First-principles data

BEEF-vdW + harmonic transition-state theory on rescaled rev-vdW-DF2 geometries and vibrations predicts that indiffusion of atomic fluorine at the silicon/titanium-terminated Ti5Si3(0001) surface (most weakly bound F adatom at a coverage of 10.4 atoms/nm² (5 per cell), the rest remaining adsorbed, from its most stable surface site to its most stable subsurface site within 2.15 Å of the surface) (remark: not checked against measurements; metastable, as a structure with one of the layer's atoms under the surface lies lower) has a common logarithm of the first-order rate constant (s⁻¹) at 200 °C of 2.6, a common logarithm of the first-order rate constant (s⁻¹) at 300 °C of 4.4 and a common logarithm of the first-order rate constant (s⁻¹) at 400 °C of 5.6.

transition-state theory on r²SCAN+rVV10 gives the reaction Si-O + H2 → Si-H + H-O of one molecule with one Si-O bond in Al2SiO5 in the amorphous state (attack on Si with 4 O ligands, at one bond of length 1.57 Å selected for a low TS, leaving O attached to 1 Si and 1 Al at 147° relative to the bond) (remark: not checked against measurements; a learned potential made the glass; other bonds change too; the search is unsure in glasses with a metal; the highest of 2 saddles; rough, as the saddle's unstable mode wasn't resolved; the attacked bond doesn't fully break; no tunnelling or back reaction) a log10 of the first-order rate constant in s⁻¹ at 400 °C for a molecule adjacent to the bond of 1.9, a log10 of the rate in s⁻¹, normalized per bond, at the equilibrium gas loading for 1 bar and 400 °C of -5.0, a log10 of the first-order rate constant in s⁻¹ at 900 °C for a molecule adjacent to the bond of 6.1 and a log10 of the rate in s⁻¹, normalized per bond, at the equilibrium gas loading for 1 bar and 900 °C of -0.2.

BEEF-vdW + harmonic transition-state theory on rescaled rev-vdW-DF2 geometries and vibrations gives inward diffusion of P at the stepped Ru(10-15) surface (1.0 P atoms/nm², from its most stable site on the surface to that 2.15 to 4.3 Å deep) (remark: not checked against measurements; a lower route may have been missed) a common logarithm of the first-order rate constant (s⁻¹) at 200 °C of -49.6, a common logarithm of the first-order rate constant (s⁻¹) at 300 °C of -38.8 and a common logarithm of the first-order rate constant (s⁻¹) at 400 °C of -31.2.

r²SCAN+rVV10 + harmonic transition-state theory on rescaled rev-vdW-DF2 geometries and vibrations gives upward diffusion of subsurface boron at the Al/Ru-terminated (110) facet of RuAl (B_sub → B_ads at 1.3 atoms nm⁻², minimum-energy sites, subsurface site taken within the first 2.15 Å) (remark: not checked against measurements; the slab may have a lower magnetic state) a common logarithm of the first-order rate constant (s⁻¹) at 200 °C of 10.0, a common logarithm of the first-order rate constant (s⁻¹) at 300 °C of 10.5 and a common logarithm of the first-order rate constant (s⁻¹) at 400 °C of 10.9.

r²SCAN+rVV10 + harmonic transition-state theory on rescaled rev-vdW-DF2 geometries and vibrations predicts that near-surface N out-diffusion in Cu(100) (N coverage 5.1 atoms/nm² (3 per cell), most weakly bound atom moving from its most stable subsurface site (depth ≤ 2.15 Å) to its most stable surface site, the rest staying adsorbed) (remark: not checked against measurements) has a common logarithm of the first-order rate constant (s⁻¹) at 200 °C of 7.6, a common logarithm of the first-order rate constant (s⁻¹) at 300 °C of 8.6 and a common logarithm of the first-order rate constant (s⁻¹) at 400 °C of 9.2.

r²SCAN+rVV10 + harmonic transition-state theory on rescaled rev-vdW-DF2 geometries and vibrations predicts that outward diffusion of O at the Si-terminated NbSi2(10-12) surface (1.0 O atoms/nm², from its most stable site up to 2.15 Å deep to that on the surface) (remark: not checked against measurements; the saddle leads to a state with a displaced host atom) has a common logarithm of the first-order rate constant (s⁻¹) at 200 °C of 11.7, a common logarithm of the first-order rate constant (s⁻¹) at 300 °C of 11.9 and a common logarithm of the first-order rate constant (s⁻¹) at 400 °C of 12.0.

transition-state theory on r²SCAN+rVV10 gives the reaction Si-N + HBr → Si-Br + H-N of one molecule with one Si-N bond in Hf2Si2O5N2 in the amorphous state (at one Si–N bond (1.78 Å) chosen for its low-lying transition state, where the attacked Si has 2 O and 2 N neighbors and the leaving N has 1 Si and 3 Hf, at 98°, 112° and 136° to the bond) (remark: not checked against measurements; a learned potential made the glass; other bonds change too; may be several orders of magnitude too high; the search is unsure in glasses with a metal; the highest of 2 saddles; includes the molecule's move from another atom, where it may react more easily; rough, as the saddle's unstable mode wasn't resolved; a higher saddle may lie on the way; no tunnelling or back reaction) a log10 of the first-order rate constant in s⁻¹ at 25 °C for a molecule adjacent to the bond of -15.0.

RPBE + harmonic transition-state theory on rescaled rev-vdW-DF2 geometries and vibrations predicts that outward transport of fluorine atoms at the Al3Ti (110) facet terminated by aluminum (F coverage 5.7 atoms/nm² (4 per cell), most weakly bound atom moving from its most stable subsurface site (depth ≤ 2.15 Å) to its most stable surface site, the rest staying adsorbed) (remark: not checked against measurements; a lower route may have been missed) has a common logarithm of the first-order rate constant (s⁻¹) at 200 °C of 0.3, a common logarithm of the first-order rate constant (s⁻¹) at 300 °C of 2.4 and a common logarithm of the first-order rate constant (s⁻¹) at 400 °C of 4.0.

transition-state theory on r²SCAN+rVV10 gives the reaction Ti-O + H2 → Ti-H + H-O of one molecule with one Ti-O bond in SrTiO3 in the amorphous state (one representative bond, r = 1.99 Å, attacked atom Ti (neighbors O ×5), leaving atom O (neighbors Ti ×2, Sr ×2, angles to the bond 86°/97°/101°)) (remark: not checked against measurements; a learned potential made the glass; other bonds change too; the search is unsure in glasses with a metal; reducing the cations instead may be far more favourable; includes the molecule's move from another atom, where it may react more easily; rough, as the saddle's unstable mode wasn't resolved; no tunnelling or back reaction) a log10 of the first-order rate constant in s⁻¹ at 400 °C for a molecule adjacent to the bond of 3.6 and a log10 of the first-order rate constant in s⁻¹ at 900 °C for a molecule adjacent to the bond of 7.4.

r²SCAN+rVV10 + harmonic transition-state theory on rescaled rev-vdW-DF2 geometries and vibrations predicts that indiffusion of atomic oxygen at the nickel/silicon-terminated NiSi(010) surface (axis convention b < a < c, the least-bound O of an adlayer with θ(O) = 10.4 nm⁻² (6 per cell), other O atoms remaining on the surface, hop from the preferred site 0–2.15 Å deep to the preferred site 2.15–4.3 Å deep) (remark: not checked against measurements; a whole plane shifted sideways, so it may depend on the slab's size; metastable, as a structure with another adatom moved lies lower) has a common logarithm of the first-order rate constant (s⁻¹) at 200 °C of -11.0, a common logarithm of the first-order rate constant (s⁻¹) at 300 °C of -6.8 and a common logarithm of the first-order rate constant (s⁻¹) at 400 °C of -3.9.

r²SCAN+rVV10 + harmonic transition-state theory on rescaled rev-vdW-DF2 geometries and vibrations gives migration of the S atom deeper into Ta at its (110) surface (1.6 S/nm², most stable surface site → most stable subsurface site within the top 2.15 Å) (remark: not checked against measurements; the saddle leads to a state with a displaced host atom) a common logarithm of the first-order rate constant (s⁻¹) at 200 °C of -23.8, a common logarithm of the first-order rate constant (s⁻¹) at 300 °C of -17.5 and a common logarithm of the first-order rate constant (s⁻¹) at 400 °C of -13.1.

transition-state theory on r²SCAN+rVV10 gives the reaction Ca-O + H2 → Ca-H + H-O of one molecule with one Ca-O bond in CaMgSi2O6 in the amorphous state (bond length 2.33 Å (representative site), attacked Ca bonded to 8 O, leaving O bonded to 1 Si, 1 Mg and 2 Ca, angles to the bond 84°, 91° and 140°) (remark: not checked against measurements; a learned potential made the glass; other bonds change too; the search is unsure in glasses with a metal; includes the molecule's move from another atom, where it may react more easily; rough, as the saddle's unstable mode wasn't resolved; no tunnelling or back reaction) a log10 of the first-order rate constant in s⁻¹ at 400 °C for a molecule adjacent to the bond of 1.6 and a log10 of the first-order rate constant in s⁻¹ at 900 °C for a molecule adjacent to the bond of 6.2.